With r2SCAN meta-GGA, we obtain for K2Au3 (Immm, orthorhombic) an electronic density of states near the Fermi level (within about 0.2 eV) of 0.197 states/eV per atom. With DFT (PBE), we obtain for a (010)-oriented Hf4CN surface (Cmmm, orthorhombic) (7.5 Å film) an electronic density of states near the Fermi level (within about 0.2 eV) of 0.814 states/eV per atom. With DFT (PBE), we obtain for a (010)-oriented TiTaAl4 surface (Amm2, orthorhombic) (5.8 Å film) an electronic density of states near the Fermi level (within about 0.2 eV) of 0.602 states/eV per atom. With r2SCAN meta-GGA, we obtain for a (010)-oriented MgAl5 surface (C2/m, monoclinic) (5.8 Å film) (remark: doubtful) an electronic density of states near the Fermi level (within about 0.2 eV) of 0.285 states/eV per atom.